SrGeN₂ (I-42d) was studied in DFT-r2SCAN, where its centre of the most intense infrared absorption band equals 522 cm^-1, its intensity of the strongest IR band equals 1840 km/mol, its summed IR intensity ΣI_IR equals 3976 km/mol and its largest ω_LO among the polar modes equals 805 cm^-1.

WMo₃Se₈ (P-6m2) was studied in r2SCAN+rVV10 and r2SCAN, where its centre of the most intense infrared absorption band equals 287 cm^-1, its intensity of the strongest IR band equals 254 km/mol, its summed IR intensity ΣI_IR equals 316 km/mol and its largest ω_LO among the polar modes equals 355 cm^-1.

pyrochlore Y₂Mn₂O₇ was studied in PBEsol+U, where its centre of the most intense infrared absorption band equals 453 cm^-1, its intensity of the strongest IR band equals 6431 km/mol, its summed IR intensity ΣI_IR equals 11701 km/mol and its largest ω_LO among the polar modes equals 665 cm^-1.

ABW-type RbAlSiO₄ was studied in DFT-r2SCAN, where its centre of the most intense infrared absorption band equals 944 cm^-1, its intensity of the strongest IR band equals 885 km/mol, its summed IR intensity ΣI_IR equals 4220 km/mol and its largest ω_LO among the polar modes equals 1170 cm^-1.

Within DFT-r2SCAN, wolframite-type MgWO4 (P2/c) is found to have a centre of the most intense infrared absorption band of 569 cm^-1, an intensity of the strongest IR band of 1258 km/mol, a summed IR intensity ΣI_IR of 5595 km/mol and a largest ω_LO among the polar modes of 924 cm^-1.

Within r2SCAN+rVV10 and HSE06, Eu₄OCl₆ (P6₃mc) is found to have a centre of the most intense infrared absorption band of 380 cm^-1, an intensity of the strongest IR band of 625 km/mol, a summed IR intensity ΣI_IR of 2287 km/mol and a largest ω_LO among the polar modes of 407 cm^-1.

Within r2SCAN+rVV10 and HSE06, Rb2MnSe2 (Ibam) is found to have a centre of the most intense infrared absorption band of 200 cm^-1, an intensity of the strongest IR band of 192 km/mol, a summed IR intensity ΣI_IR of 499 km/mol and a largest ω_LO among the polar modes of 237 cm^-1.

Within r2SCAN and HSE06, sodium copper trifluoride (NaCuF₃) (P2₁/c) is found to have a centre of the most intense infrared absorption band of 463 cm^-1, an intensity of the strongest IR band of 155 km/mol, a summed IR intensity ΣI_IR of 951 km/mol and a largest ω_LO among the polar modes of 585 cm^-1.

Within PBEsol+U, BaCu₂O₃ (Cmmm) is found to have a centre of the most intense infrared absorption band of 451 cm^-1, an intensity of the strongest IR band of 1241 km/mol, a summed IR intensity ΣI_IR of 3339 km/mol and a largest ω_LO among the polar modes of 647 cm^-1.

BaCu₂Si₂O₇ (Pnma) was studied in r2SCAN and HSE06, where its centre of the most intense infrared absorption band equals 951 cm^-1, its intensity of the strongest IR band equals 1056 km/mol, its summed IR intensity ΣI_IR equals 7418 km/mol and its largest ω_LO among the polar modes equals 1035 cm^-1.

TbCl₂F (C2/c) was studied in DFT-r2SCAN, where its centre of the most intense infrared absorption band equals 428 cm^-1, its intensity of the strongest IR band equals 283 km/mol, its summed IR intensity ΣI_IR equals 1108 km/mol and its largest ω_LO among the polar modes equals 524 cm^-1.

Zr₂FePdBi₂ (I-42d) was studied in DFT-r2SCAN, where its centre of the most intense infrared absorption band equals 231 cm^-1, its intensity of the strongest IR band equals 1532 km/mol, its summed IR intensity ΣI_IR equals 3438 km/mol and its largest ω_LO among the polar modes equals 267 cm^-1.

In experiments on KF (Fm-3m), the zone-centre LO phonon is 326 cm⁻¹ (cubic). Within DFT-r2SCAN, rock salt potassium fluoride is found to have a centre of the most intense infrared absorption band of 193 cm^-1, an intensity of the strongest IR band of 293 km/mol, a summed IR intensity ΣI_IR of 293 km/mol and a largest ω_LO among the polar modes of 324 cm^-1.

Within DFT-r2SCAN, Ca₃Ti₂O₇ (Imm2) is found to have a centre of the most intense infrared absorption band of 329 cm^-1, an intensity of the strongest IR band of 2943 km/mol, a summed IR intensity ΣI_IR of 19172 km/mol and a largest ω_LO among the polar modes of 825 cm^-1.

jeppeite (potassium hexatitanate) was studied in DFT-r2SCAN, where its centre of the most intense infrared absorption band equals 423 cm^-1, its intensity of the strongest IR band equals 7227 km/mol, its summed IR intensity ΣI_IR equals 37525 km/mol and its largest ω_LO among the polar modes equals 955 cm^-1.

Within r2SCAN+U and HSE06, MgAlCrO4 (Imma) is found to have a centre of the most intense infrared absorption band of 491 cm^-1, an intensity of the strongest IR band of 636 km/mol, a summed IR intensity ΣI_IR of 4776 km/mol and a largest ω_LO among the polar modes of 800 cm^-1.

Within r2SCAN+U and PBEsol+U, CuMn2(PO4)3 (P-1) is found to have a centre of the most intense infrared absorption band of 974 cm^-1, an intensity of the strongest IR band of 4172 km/mol, a summed IR intensity ΣI_IR of 20965 km/mol and a largest ω_LO among the polar modes of 1246 cm^-1.

Within DFT-r2SCAN, CaTi2O2(PO4)2 (Fdd2) is found to have a centre of the most intense infrared absorption band of 650 cm^-1, an intensity of the strongest IR band of 3150 km/mol, a summed IR intensity ΣI_IR of 19199 km/mol and a largest ω_LO among the polar modes of 1143 cm^-1.

Within r2SCAN+rVV10 and r2SCAN, SbN₂F₅ (Immm) is found to have a centre of the most intense infrared absorption band of 499 cm^-1, an intensity of the strongest IR band of 352 km/mol, a summed IR intensity ΣI_IR of 1184 km/mol and a largest ω_LO among the polar modes of 739 cm^-1.

Within DFT-r2SCAN, Mg₃HgO₄ (Cmmm) is found to have a centre of the most intense infrared absorption band of 249 cm^-1, an intensity of the strongest IR band of 1074 km/mol, a summed IR intensity ΣI_IR of 5418 km/mol and a largest ω_LO among the polar modes of 639 cm^-1.

BiGa₂AlO₆ (C2/c) was studied in DFT-r2SCAN, where its centre of the most intense infrared absorption band equals 833 cm^-1, its intensity of the strongest IR band equals 928 km/mol, its summed IR intensity ΣI_IR equals 7377 km/mol and its largest ω_LO among the polar modes equals 937 cm^-1.

Within DFT-r2SCAN, La₂HfN₂Se₂ (I4/mmm) is found to have a centre of the most intense infrared absorption band of 33 cm^-1, an intensity of the strongest IR band of 5215 km/mol, a summed IR intensity ΣI_IR of 11321 km/mol and a largest ω_LO among the polar modes of 625 cm^-1.

Within r2SCAN+rVV10 and PBEsol+U, AgMnInTe₃ (Cm) is found to have a centre of the most intense infrared absorption band of 178 cm^-1, an intensity of the strongest IR band of 125 km/mol, a summed IR intensity ΣI_IR of 663 km/mol and a largest ω_LO among the polar modes of 210 cm^-1.

Within r2SCAN+rVV10 and r2SCAN, Sr₂P₂Se₆ (P2₁/c) is found to have a centre of the most intense infrared absorption band of 448 cm^-1, an intensity of the strongest IR band of 370 km/mol, a summed IR intensity ΣI_IR of 1544 km/mol and a largest ω_LO among the polar modes of 479 cm^-1.

Within r2SCAN+U and HSE06, CoMnCr₂O₆ (R3) is found to have a centre of the most intense infrared absorption band of 529 cm^-1, an intensity of the strongest IR band of 4259 km/mol, a summed IR intensity ΣI_IR of 7770 km/mol and a largest ω_LO among the polar modes of 699 cm^-1.

Within DFT-r2SCAN, Sr₂ScAlO₅ (Ima2) is found to have a centre of the most intense infrared absorption band of 798 cm^-1, an intensity of the strongest IR band of 799 km/mol, a summed IR intensity ΣI_IR of 7336 km/mol and a largest ω_LO among the polar modes of 874 cm^-1.

Within DFT-r2SCAN, barium metatantalate (BaTa₂O₆) (P-31m) is found to have a centre of the most intense infrared absorption band of 422 cm^-1, an intensity of the strongest IR band of 4362 km/mol, a summed IR intensity ΣI_IR of 9165 km/mol and a largest ω_LO among the polar modes of 702 cm^-1.

Within r2SCAN+rVV10 and r2SCAN, PtOF₂ (Pca2₁) is found to have a centre of the most intense infrared absorption band of 514 cm^-1, an intensity of the strongest IR band of 260 km/mol, a summed IR intensity ΣI_IR of 839 km/mol and a largest ω_LO among the polar modes of 717 cm^-1.

Bi₂O₂(C₄O₄) (C2/m) was studied in r2SCAN+rVV10 and r2SCAN, where its centre of the most intense infrared absorption band equals 1507 cm^-1, its intensity of the strongest IR band equals 5278 km/mol, its summed IR intensity ΣI_IR equals 13976 km/mol and its largest ω_LO among the polar modes equals 1626 cm^-1.

Nd₂CoPtO₆ (P2₁/c) was studied in r2SCAN+U and HSE06, where its centre of the most intense infrared absorption band equals 538 cm^-1, its intensity of the strongest IR band equals 1061 km/mol, its summed IR intensity ΣI_IR equals 6861 km/mol and its largest ω_LO among the polar modes equals 658 cm^-1.

GaSiS₃ (P-31m) was studied in r2SCAN+rVV10 and r2SCAN, where its centre of the most intense infrared absorption band equals 528 cm^-1, its intensity of the strongest IR band equals 974 km/mol, its summed IR intensity ΣI_IR equals 2105 km/mol and its largest ω_LO among the polar modes equals 560 cm^-1.

KCr3O8 (C2/m) was studied in r2SCAN+U and HSE06, where its centre of the most intense infrared absorption band equals 824 cm^-1, its intensity of the strongest IR band equals 3563 km/mol, its summed IR intensity ΣI_IR equals 9704 km/mol and its largest ω_LO among the polar modes equals 1046 cm^-1.